Computed values

* free-standing (110) film of 8 cation layers cut from zinc blende (F-43m) GaN, indexed with a = 4.5 Å, b = 4.5 Å, c = 4.5 Å, no adsorbates: r2SCAN+rVV10 (remark: not checked against measurements; rough) energy of an S = 1 state with respect to the S = 0 state 3.2 eV
* freestanding (100)-oriented HfO<sub>2</sub> thin film 6 cation layers thick, cut from the ferroelectric orthorhombic Pca2_1 phase, c is the polar axis, O adatoms bound as peroxide, 1 per 25 Å² on each surface: r2SCAN+rVV10 (remark: not checked against measurements; rough) energy of an S = 1 state with respect to the S = 0 state 3.9 eV
* T-phase (P42/nmc) ZrO<sub>2</sub> (101) film with 5 layers of metal ions and vacuum on both sides, planes indexed in a 3.6 × 3.6 × 5.2 Å lattice, strained by +1.5% along both in-plane axes, bare surfaces: r2SCAN+rVV10 (remark: not checked against measurements; only metastable; rough) energy of an S = 1 state with respect to the S = 0 state 4.7 eV
* free-standing (101)-oriented anatase TiO<sub>2</sub> film (I41/amd, 4 cation layers thick), 5 adsorbed H<sub>2</sub>O per face in a 2×1 cell (39 Å²): r2SCAN+rVV10 (remark: not checked against measurements; rough) energy of an S = 1 state with respect to the S = 0 state 3.1 eV